Formula	Space group	System	Theory	Remark	ΔE_sub [eV]
TaNb2CN2	P-6m2, #187	Zr-for-Nb substitution (ZrNb) (next to 3 C and 3 N), 1 in 16	PET-MAD-S 1.6 (machine-learned potential)	-	-0.7
H2InAsO5	P-1, #2	Zn-for-In substitution (ZnIn), 1 in 4	DFT (r2SCAN)	-	2.9
Sc3In2Al3N8	P2/m	Sn substituting for Al (site 1 of 2), 1 in 6	DFT-PBEsol	-	4.2
LuScO3 (lutetium scandium oxide)	P6_3/mmc, #194	La-for-Sc substitution (LaSc), 1 in 6	mBEEF	doubtful: the cell isn't fully relaxed	1.2
CaIrO3 (calcium iridate)	P6_322, #182	Sb-for-Ir substitution (SbIr), 1 in 6	r²SCAN+rVV10	-	-2.1
cristobalite-type germanium(IV) oxide	P4_12_12, #92	Sn-for-Ge substitution (SnGe), 1 in 8	r²SCAN+rVV10	-	1.0
NiCo2Ge2	Pmma, #51	As-for-Ge substitution (AsGe) (9-fold site), 1 in 12	SCAN+rVV10	doubtful: it includes the strain energy of another functional's geometry	0.2
Sr2Pt3Zn4In	C222, #21	Al-for-Zn substitution (AlZn) (site 1 of 3), 1 in 12	PET-OMat-S (machine-learned potential)	-	-0.7
CaCdPH	P63mc	Sc substituting for Ca, 1 in 8	PET-MAD-S 1.6 (machine-learned potential)	-	0.6
BaP2O4H4	Ccce, #68	N-for-O substitution (NO), 1 in 16	HSE06+D3(BJ)	-	5.4
Ba5Sb4	P2_1/c, #14	Bi-for-Sb substitution (BiSb) (7-fold site), 1 in 16	DFT-PBEsol	-	0.3
Hf3ZrCN3	Pm-3m, #221	Cl-for-N substitution (ClN), 1 in 12	MS-B86bl	-	4.5
BN	F-43m	C substituting for N, 1 in 27	DFT (r2SCAN)	-	4.7
WB (tungsten monoboride)	C2/c, #15	Pb-for-W substitution (PbW), 1 in 14	DFT (r2SCAN)	-	7.4
La3CuSiS7	P6_3, #173	In-for-Si substitution (InSi), 1 in 4	r²SCAN+D3(BJ)-ATM	-	1.8
ZrSnS2Te2	-	Sb-for-S substitution (SbS) (next to 2 Sn and 1 Zr) in a sheet, 1 in 12	SevenNet-0 (machine-learned potential)	-	1.0